We ran ωB97X-D3(BJ) on gaseous NbHEt4 (name: tetraethylhydridoniobium) and found that its maximum C-Nb-H angle is 130 deg.